DFT results

orthorhombic PdAuSn<sub>8</sub> in C222 / r2SCAN / lattice constant a 6.498 Å / lattice constant b 11.69 Å / lattice constant c 6.535 Å / density 8.385 g/cm³ / mean distance to the nearest neighbour 2.816 Å / mean distance from Sn to its 4 nearest neighbours 2.958 Å
monoclinic Si<sub>3</sub>GeSn<sub>2</sub> in Cm / PBEsol / lattice constant a 13.70 Å / lattice constant b 4.070 Å / lattice constant c 5.850 Å / density 4.436 g/cm³ / mean distance to the nearest neighbour 2.447 Å / β of the conventional cell 115.2 °